Q: What does HSE06 on r2SCAN+rVV10 geometries give for wurtzite Ga$_{0.75}$Sc$_{0.25}$N doped with 25% Al on the cation sites (stress-free, one quasi-random Ga24Sc12Al12N48 cell) (remark: this method missed its lab check)?
A: The calculated band-gap energy (counting any defect levels) is 4.13 eV.

Task: estimate the HSE06 on r2SCAN+rVV10 geometries result for wurtzite Al$_{0.75}$Sc$_{0.25}$N doped with 2.08% In on the cation sites (stress-free, one quasi-random Al35Sc12InN48 cell, lowest unconstrained path found for polarization reversal in 48 formula units).
Answer: calculated band-gap energy (at the transition state) 4.22 eV

Task: estimate the HSE06 on r2SCAN+rVV10 geometries result for a MoS$_{2}$/WS$_{2}$/MoS$_{2}$ trilayer with AbA BaB AbA stacking (sites lettered from the bottom, anions in capitals, strained to a common lattice) (remark: not checked against measurements).
Answer: calculated band-gap energy 1.49 eV

Task: estimate the DFT-LDA result for B1-phase AlN with Zr occupying 12.5% of the cation sites and 4.17% of the cation sites vacant for charge compensation (stress-free, one quasi-random Al40Zr6N48 cell) (remark: the same calculation in HSE06 missed its lab check).
Answer: calculated band-gap energy (counting any defect levels) 1.88 eV

Q: What does HSE06 on r2SCAN+rVV10 geometries give for polar orthorhombic (Pca21) HfO$_{2}$ with Ti on 6.25% of the cation sites ((001) film at +1% biaxial strain, one quasi-random Hf30Ti2O64 cell) (remark: not checked against measurements)?
A: The calculated band-gap energy (counting any defect levels) is 4.66 eV.

Task: estimate the HSE06 on r2SCAN+rVV10 geometries result for Janus WSSe (Se-W-S from bottom to top) on monolayer WSe$_{2}$ with AbA BaB stacking (sites lettered from the bottom, anions in capitals, strained to a common lattice) (remark: not checked against measurements).
Answer: calculated band-gap energy 1.86 eV

Task: estimate the DFT-LDA result for antipolar orthorhombic Pbca ZrO$_{2}$ with a strontium cation fraction of 3.12% and a compensating oxygen-vacancy concentration of 1.56% of O sites (clamped to the polar phase's (001) plane at -1% biaxial strain, in its own lowest orientation, one quasi-random Zr31SrO63 cell) (remark: not checked against measurements).
Answer: calculated band-gap energy (counting any defect levels) 3.70 eV

Task: estimate the DFT-LDA result for vacancy-compensated Ca-doped Pca2₁ Hf$_{0.5}$Zr$_{0.5}$O$_{2}$, Ca on 3.12% of cation sites and vacancies on 1.56% of O sites ((111) film at +3% biaxial strain, one quasi-random Zr16Hf15CaO63 cell) (remark: not checked against measurements).
Answer: calculated band-gap energy (counting any defect levels) 3.60 eV

Q: What does DFT (PBEsol) give for tetragonal P42/nmc ZrO$_{2}$ with Sm substituting 18.8% of the cation sites and charge-compensating vacancies on 4.69% of the O sites (stress-free, one quasi-random Zr26Sm6O61 cell) (remark: not checked against measurements; the tetragonal cell is distorted, and is tetragonal only on average; nearer to cubic than to tetragonal; 4f levels left out)?
A: The calculated band-gap energy (counting any defect levels) is 3.75 eV.

Q: What does r2SCAN+rVV10 give for the 180-degree domain wall lying in the (100) plane of tetragonal BaTiO$_{3}$ (at -2.5% biaxial strain across the polar axis) (remark: not checked against measurements)?
A: The calculated band-gap energy (of a single domain, on the supercell's k-mesh) is 2.33 eV, the calculated band-gap energy (with the walls, on the supercell's k-mesh) is 2.32 eV, the E$_{VBM}$ − E$_{VBM}$(single domain) is 0.00 eV and the change in conduction band minimum from the single-domain value is -0.01 eV.

Q: What does r2SCAN+rVV10 give for a bilayer of α-In2Se3-type Ga2Se3 (fourfold side down) in AbBcA BaAcB stacking (sites lettered from the bottom, anions in capitals) (remark: not checked against measurements)?
A: The calculated band-gap energy is 0.29 eV.

Q: What does DFT-LDA give for monoclinic (P21/c) ZrO2 with Al on 12.5% of the cation sites and Ta on 12.5% of the cation sites (stress-free, one quasi-random Zr24Al4Ta4O64 cell) (remark: not checked against measurements)?
A: The calculated band-gap energy (counting any defect levels) is 3.24 eV.

Task: estimate the r2SCAN meta-GGA result for vacancy-compensated Mg-doped Pca2₁ ZrO$_{2}$, Mg on 3.12% of cation sites and vacancies on 1.56% of O sites ((111) film at +1% biaxial strain, one quasi-random Zr31MgO63 cell) (remark: not checked against measurements).
Answer: calculated band-gap energy (counting any defect levels) 4.07 eV

Q: What does HSE06 on r2SCAN+rVV10 geometries give for Y/Ta-codoped ZrO$_{2}$ in the antipolar Pbca phase, 6.25 cation% Y and 6.25 cation% Ta (clamped to the polar phase's (001) plane at 0% biaxial strain, in its own lowest orientation, one quasi-random Zr28Y2Ta2O64 cell) (remark: not checked against measurements)?
A: The calculated band-gap energy (counting any defect levels) is 5.26 eV.

Q: What does r2SCAN+rVV10 give for a monolayer of SnSe$_{2}$ atop a polar In$_{2}$S$_{3}$ monolayer isostructural with α-In$_{2}$Se$_{3}$ (1×1 on 1×1 cells, the polar layer strained to fit, the polar layer's dipole towards SnSe2, which lies on its fourfold side) (remark: not checked against measurements)?
A: The calculated band-gap energy is 0.48 eV.

Task: estimate the HSE06 on r2SCAN+rVV10 geometries result for multilayer MoSe$_{2}$ (N = 4, layer sequence AbA CaC AcA CaC) (sites lettered from the bottom, anions in capitals) (remark: not checked against measurements).
Answer: calculated band-gap energy 1.53 eV

Q: What does HSE06 on r2SCAN+rVV10 geometries give for polar orthorhombic (Pca21) Hf$_{0.5}$Zr$_{0.5}$O$_{2}$ with Ge on 6.25% of the cation sites ((111) film at -2% biaxial strain, one quasi-random Hf15Zr15Ge2O64 cell, uniform polarization reversal with oxygen crossing the cation planes, through Pbcm)?
A: The calculated band-gap energy (at the transition state) is 5.31 eV.

Task: estimate the DFT (PBEsol) result for AlN, layered hexagonal, buckling suppressed by constraint, Lu dopant on 8.33% of cation sites (clamped to the wurtzite phase's (0001) plane at -1% biaxial strain, one quasi-random Al44Lu4N48 cell) (remark: the same calculation in HSE06 missed its lab check).
Answer: calculated band-gap energy (counting any defect levels) 2.76 eV

Q: What does HSE06 on r2SCAN+rVV10 geometries give for layered hexagonal (held flat) ZnO with Mg on 4.17% of the cation sites (stress-free, one quasi-random Zn46Mg2O48 cell) (remark: this method missed its lab check)?
A: The calculated band-gap energy (counting any defect levels) is 2.79 eV.

Task: estimate the r2SCAN+rVV10 result for Ba/Nb co-doped tetragonal ZrO$_{2}$ (P42/nmc) with 3.12% Ba and 6.25% Nb on the cation sites (stress-free, one quasi-random Zr29Nb2BaO64 cell) (remark: not checked against measurements; the tetragonal cell is distorted, and is tetragonal only on average).
Answer: calculated band-gap energy (counting any defect levels) 3.69 eV

Task: estimate the HSE06 on r2SCAN+rVV10 geometries result for orthorhombic antipolar Hf$_{0.5}$Zr$_{0.5}$O$_{2}$ (space group No. 61, Pbca) containing germanium on 9.38% of its cation sites (stress-free, one quasi-random Zr15Hf14Ge3O64 cell) (remark: not checked against measurements).
Answer: calculated band-gap energy (counting any defect levels) 5.03 eV

Q: What does HSE06 on r2SCAN+rVV10 geometries give for TiO$_{2}$:Al (rutile, 2 Al_Ti + 1 V_O in 16 f.u.) (lowest arrangement found, (110) film strained 50% of the way to the lattice of RuO2, space group Cm) (remark: not checked against measurements; the rutile cell can't hold a distortion that may lower it; for one orientation of the dopants)?
A: The calculated band-gap energy is 3.58 eV.

Task: estimate the DD-PBE0 on r2SCAN+rVV10 geometries result for anatase-type TiO$_{2}$ doped with 1 Ti-site Dy and 1 O-site F per 8 formula units (lowest arrangement found, stress-free, space group Cm) (remark: not checked against measurements; the anatase cell is probably only metastable; 4f levels left out).
Answer: calculated band-gap energy 3.66 eV

Task: estimate the r2SCAN meta-GGA result for monoclinic (P21/c) ZrO2 with N on 1.56% of the anion sites and F on 1.56% of the anion sites (stress-free, Zr32O62NF cell) (remark: not checked against measurements).
Answer: calculated band-gap energy (counting any defect levels) 3.97 eV

Q: What does DFT-LDA give for the Sr$_{2}$TiO$_{4}$ member of the Ruddlesden-Popper homologous series ((001) film at +0.5% biaxial strain, space group I4/mmm) (remark: not checked against measurements)?
A: The calculated band-gap energy is 1.96 eV.

Task: estimate the HSE06 on r2SCAN+rVV10 geometries result for antipolar orthorhombic ZrO$_{2}$ (space group Pbca) in which tantalum substitutes for 3.12% of the cations and nitrogen for 1.56% of the anions (stress-free, one quasi-random Zr31TaO63N cell) (remark: not checked against measurements).
Answer: calculated band-gap energy (counting any defect levels) 4.98 eV

Task: estimate the HSE06 on r2SCAN+rVV10 geometries result for Al/Ga co-doped Hf$_{0.5}$Zr$_{0.5}$O$_{2}$ (6.25/6.25 cat.%, antipolar o-phase, Pbca) with 3.12% of its O sites vacant for charge balance (stress-free, one quasi-random Hf14Zr14Al2Ga2O62 cell) (remark: not checked against measurements).
Answer: calculated band-gap energy (counting any defect levels) 5.45 eV

Q: What does HSE06 on r2SCAN+rVV10 geometries give for Gd,Ti-codoped polar orthorhombic (Pca2_1) Hf$_{0.5}$Zr$_{0.5}$O$_{2}$ with Gd on 12.5% and Ti on 6.25% of the cation sites and compensating vacancies on 3.12% of the O sites (stress-free, one quasi-random Hf13Zr13Gd4Ti2O62 cell, uniform polarization reversal with oxygen crossing the cation planes, through Pbcm) (remark: the polar phase is strongly distorted; 4f levels left out)?
A: The calculated band-gap energy (at the transition state) is 4.65 eV.

Q: What does HSE06 on r2SCAN+rVV10 geometries give for vacancy-compensated Al-doped Pca2₁ ZrO$_{2}$, Al on 6.25% of cation sites and vacancies on 1.56% of O sites ((001) film at 0% biaxial strain, one quasi-random Zr30Al2O63 cell, uniform polarization reversal with the polar and spacer layers swapping roles)?
A: The calculated band-gap energy (at the transition state) is 5.11 eV.

Task: estimate the HSE06 on r2SCAN+rVV10 geometries result for polar orthorhombic (Pca21) ZrO2 with Si on 3.12% of the cation sites (stress-free, one quasi-random Zr31SiO64 cell) (remark: not checked against measurements).
Answer: calculated band-gap energy (counting any defect levels) 5.52 eV

Task: estimate the HSE06 on r2SCAN+rVV10 geometries result for the 180° domain wall parallel to (11-20) in CuBr (wurtzite, P6_3mc) (the armchair inversion boundary) (remark: not checked against measurements; small changes of the gap are unreliable).
Answer: calculated band-gap energy (of a single domain, on the supercell's k-mesh) 2.20 eV, calculated band-gap energy (with the walls, on the supercell's k-mesh) 2.15 eV, E$_{VBM}$ − E$_{VBM}$(single domain) -0.07 eV and change in conduction band minimum from the single-domain value -0.11 eV

Q: What does DD-PBE0 on r2SCAN+rVV10 geometries give for rutile-phase TiO$_{2}$ with 1 substitutional Hf on the Ti sublattice per 8-formula-unit supercell ((101) film clamped to the lattice of RuO2, space group P-1) (remark: not checked against measurements; for one orientation of the dopants)?
A: The calculated band-gap energy is 3.20 eV.